DFT results

lutetium-doped wurtzite Al0.67Sc0.33N (4.17% of cation sites), zero stress, one Al30Sc16Lu2N48 special quasirandom structure (SQS) by DFT-HSE06 (remark: the same calculation in r2SCAN+rVV10 missed its lab check) => optical permittivity perpendicular to c 4.82, optical permittivity along c 5.03
ionizing collision of an electron with a free InF molecule yielding In + F⁺ + 2e by ωB97M-V//ωB97X-D3(BJ) (remark: not checked against measurements) => thermochemical threshold energy at 0 K 22.78 eV
tetragonal PbTiO3(001) film (space group P4mm) between two short-circuited SrO-terminated SrRuO3(001) electrodes, 17 cation planes thick, ending in TiO2, cubic perovskite SrRuO3 strained to fit the film, abrupt single-domain model, with Zr in place of all the outermost cations at its top interface, polarized toward the top interface, at the interface that the polarization points toward by r2SCAN+rVV10 (remark: not checked against measurements) => areal density of contacts from the film's Zr to the electrode's O 6.6 per nm², shortest length of contacts from the film's Zr to the electrode's O 2.01 Å, mean length of contacts from the film's Zr to the electrode's O 2.01 Å, areal density of contacts from the film's Zr to the electrode's Sr 26.6 per nm², shortest length of contacts from the film's Zr to the electrode's Sr 3.67 Å, mean length of contacts from the film's Zr to the electrode's Sr 3.67 Å
amorphous In-Ga oxide (In:Ga = 1:2), In atom (bonded to 5 O; 3.50 Å from the defect) at an O vacancy holding two H (charge +2; as one H on metal and a hydroxyl; the missing O was bonded to 1 In and 2 Ga; nearest metals Ga at 1.8 Å, In at 2.1 Å, Ga at 2.2 Å, In at 3.3 Å and Ga at 3.6 Å) by DFT-r2SCAN (remark: such values missed their lab check, which had only other elements; a learned potential made the glass; the structure isn't a minimum in HSE06) => quadrupole coupling C_Q of ¹¹⁵In -158 MHz, field-gradient asymmetry η 0.89
wurtzite-phase Al0.75Sc0.25N (0001) layer between two grounded Ti-terminated TiB2 (0001) contacts, 8 cation layers, cation-ordered alloy with the minority species in zigzag chains, AlB2-structured TiB2 strained into lattice match with the film, sharp-interface monodomain model by PBEsol on r2SCAN+rVV10 geometries (remark: not checked against measurements; the electrode is strained by up to 6.8%) => out-of-plane electric field in the film (negative if it opposes the polarization) 2.2 MV/cm
gas-phase dissociative ionization e⁻ + SiEtCl → SiCl + C2H5⁺ + 2 e⁻ by PBE0-D3(BJ)//ωB97X-D3(BJ) (remark: not checked against measurements) => thermochemical threshold energy at 0 K 11.01 eV
3C-silicon carbide (F-43m), Cl substitutional on C by HSE06 + a hydrogenic model with r2SCAN's band mass => transition level above valence band (+1/0) 2.19 eV, transition level below conduction band (+1/0) 0.04 eV
amorphous In-Ga-Zn oxide (In:Ga:Zn = 4:2:3), O atom (bonded to 1 In and 2 Ga; 3.37 Å from the defect) at an O vacancy (charge 0; the missing O was bonded to 2 In and 2 Ga; nearest metals Ga at 1.5 Å, Ga at 1.9 Å, In at 2.4 Å, In at 2.5 Å and Zn at 3.5 Å) by HSE06 on r2SCAN geometries (remark: such values missed their lab check; a learned potential made the glass; it may ionize in a larger cell) => quadrupole coupling C_Q of ¹⁷O -4.58 MHz
solid Al2(C7H13N2)2(Me)4 (C7H13N2 has SMILES CC(C)[N-]C1=NCCC1), P21/c molecular crystal with 2 formula units in the primitive unit cell by r2SCAN-D4//rev-vdW-DF2 (remark: the same calculation in rev-vdW-DF2 missed its lab check on differences between like compounds; melting and decomposition are ignored; this method overstates metal-organics' vapor pressures, on average over tenfold) => log10 of the vapor pressure in Pa (25 °C) -1.5, log10 of the vapor pressure in Pa (50 °C) 0.0, log10 of the vapor pressure in Pa (100 °C) 2.5, log10 of the vapor pressure in Pa (150 °C) 4.4, sublimation temperature at a vapor pressure of 1 Torr 364 K
amorphous Si3N4 with 4.3 NH2 and 4.3 NH per nm², surface N atom (bonded to 3 Si; 3.7 Å below the adsorbate-free surface's top heavy atom) beside intact adsorbed Ti(NMe2)4, coverage 0.86 per nm² by r2SCAN ΔSCF on r2SCAN+rVV10 geometries (remark: its lab check passed, but had no case like this; one small patch, and a learned potential made the glass; the surface is metastable, as it has a lower form; partly dissociated, with a bond stretched by over 18%; a bond of the surface opens) => core-level N 1s binding energy (from the vacuum level of the adsorbate-free surface, calibrated to one measured line) 401.21 eV, core-level N 1s binding-energy shift (relative to the substrate's own line) 0.19 eV, initial-state part of the N 1s shift (relative to the substrate's own line) 0.43 eV, final-state (screening) part of the N 1s shift (relative to the substrate's own line) -0.24 eV
La_Si in the TaN(001)/a-SiO2/TaN(001) stack with 4.0 excess O per nm², in a-SiO2, 3.7 Å from the outermost atomic plane of the electrode at interface 1, coordinated by 4 O, 8.0×10¹³ cm⁻² by DFT-HSE06 (remark: one site in one model; includes another atom's leaving its site; only its sign was checked against measurements) => shift of the electron barrier (positive if the effective work function rises) -0.70 eV
clean Ru(0001) surface, C atom (bonded to O and W, and to 2 Ru of the surface) of intact adsorbed W(CO)6, at a coverage of 0.99/nm² by RPBE ΔSCF on r2SCAN+rVV10 geometries (remark: its lab check passed, but had no case like this; at best metastable, as a reacted form is lower) => core-level C 1s binding energy (from the Fermi level, calibrated to one measured line) 285.34 eV
a-InGaZnO4 cooled at a rate of 270 × 10¹² K/s, O atom (bonded to 1 Ga and 2 Zn at 1.82 to 1.97 Å), quenched sample no. 2, free of defects by DFT-r2SCAN (remark: such values missed their lab check; a learned potential made the glass) => quadrupole coupling C_Q of ¹⁷O 4.43 MHz, field-gradient asymmetry η 0.32
Hf0.5Zr0.5O2 (polar orthorhombic, Pca2_1) co-doped with Y on 3.12% and Gd on 3.12% of cation sites, with charge-compensating vacancies on 1.56% of the O sublattice, zero stress, one Hf15Zr15YGdO63 special quasirandom structure (SQS) by r2SCAN+rVV10 (remark: not checked against measurements) => lattice constant a 5.266 Å, lattice constant b 5.055 Å, lattice constant c 5.092 Å
Cu in place of one Mo atom in the top plane of the Mo(100) surface by RPBE on rescaled rev-vdW-DF2 geometries (remark: the same calculation in rev-vdW-DF2 missed its lab check on pure metals; run without spin, though it may be magnetic) => substitution energy (Cu taken from solid Cu, Mo returned to solid Mo) -0.61 eV, segregation energy (from the like site 4.6 Å deep, negative if this site is favored) -1.88 eV
clean Co(0001) surface, reaction Ru(EtCp)2 → Ru(EtCp)* + EtCp* (Ru(EtCp)2 = bis(ethylcyclopentadienyl)ruthenium), cell footprint 0.84 nm² by rev-vdW-DF2//r2SCAN+rVV10 (remark: r2SCAN+rVV10 missed its lab check on barriers; a higher saddle may lie on the way; a lower, reacted state exists; crowded by its periodic images) => activation barrier (from the adsorbed state) 0.64 eV
NiCl2(10-14), reaction Ni* + 2 Cl* + 2 HI(g) → Ni vacancy + NiI2(g) + 2 HCl(g) at a top Ni atom (originally bonded to 5 Cl), simulation cell with a 1.44 nm² cross-section parallel to the surface by RPBE//r2SCAN+rVV10 (remark: r2SCAN+rVV10 missed its lab check on which materials etch) => overall reaction energy per atom removed 0.83 eV
Pca2₁ HfO2 with 6.25% Ca on cation sites, compensated by vacancies on 3.12% of O sites, fully relaxed, one Hf30Ca2O62 SQS, uniform switching through the tetragonal P4_2/nmc structure by DFT-r2SCAN (remark: the same calculation in r2SCAN+rVV10 missed its lab check; the tetragonal structure is distorted; real films switch at far lower fields) => intrinsic coercive field from the path's steepest slope (forward) 15.2 MV/cm, intrinsic coercive field from the path's steepest slope (backward) 9.4 MV/cm
CuAl2 (copper dialuminide) (I4/mcm), Co substitutional on Al by DFT-r2SCAN (remark: it's magnetic in only some functionals) => relaxation volume (192-site supercell) -6.1 Å³, distance from the defect atom to the nearest Al atom 2.46 Å, displacement of the Co defect atom from the center of its site 0.18 Å, Bader charge of the Co defect atom -0.49 e, local magnetic moment of the Co defect atom along the cell's 1.55 μB
BPSG (Si28B6P4O75 model, Si:B:P = 14:3:2), one H2O molecule, at the limiting constriction of one cell, ringed by 8 Si, 2 B, 1 P and 11 O atoms, centre 2.04 Å from the nearest atom of the unperturbed matrix, nearest contact H–O at 1.58 Å by transition-state theory on r2SCAN+rVV10 (remark: not checked against measurements; the glass is a bond-switching model; may hold only below about 10^2 Pa; a lower path may be missing; uncertain by an order of magnitude or more; a real film may be far more permeable) => log10 of the permeability in mol/(m s Pa) (that cell's, dilute gas, 25 °C) -20.0
Sb substituting for Si at the coincidence interface of C54 TiSi2(001) with Si-terminated 3C-SiC(111), solute density one per 0.59 nm², 3:7 coincidence cell, 10.7° rotation, SiC strained by 1.6% and 1%, cell setting with a shortest and c longest by RPBE (remark: the same calculation in r2SCAN missed its lab check; an idealized interface, with no sites tried inside the SiC; includes a transfer of charge that parted faces wouldn't have) => Rice-Wang change in the work of separation per solute atom (negative if embrittling) (solute on the SiC fracture surface) -1.80 eV
Cu on the Al sublattice at the Σ5 (210)[001] symmetric tilt GB of Cu3Au-type Al3Sc, solute concentration at the boundary of 1 atom/1.12 nm² by DFT-PBEsol (remark: not checked against measurements) => Rice-Wang change in the work of separation per solute atom (negative if embrittling) (solute left where the cleavage finds it) 0.83 eV
3C-SiC (F-43m) with Sn on 6.25% of the C sites (3.0×10²¹ cm⁻³), periodic array of neutral dopants, at the undoped r2SCAN lattice, no spin-orbit coupling by LAK on r2SCAN geometries (remark: not checked against measurements; the valence band edge is ill-defined) => shift on doping of the lowest level into which the valence band edge splits -0.623 eV, spectral weight of the lowest level into which the valence band edge splits 58 %, shift on doping of the second-lowest level into which the valence band edge splits 1.277 eV, spectral weight of the second-lowest level into which the valence band edge splits 35 %
bare Cu(111), Cl atom (bonded to 3 Cu of the surface; one of 3 alike) of the adsorbed product of the step MoCl3* → MoCl2* + Cl* (earlier: MoCl5 dissociates at its bond to Cl, then the fragment gives Cl to the face), coverage 1.14 per nm² by PBEsol ΔSCF on r2SCAN+rVV10 geometries (remark: not checked against measurements; the product may have lower forms) => core-level Cl 2p3/2 binding-energy shift (relative to Cl bonded to H in gaseous HCl, after adding the adsorbate-free surface's work function) -4.07 eV